PtPd4Bi (C2/m, no. 12), point defect Pb_Bi, substituted fraction x = 1/6 | optB88-vdW | DOS within ~0.4 eV of E_F 0.813 states/eV per atom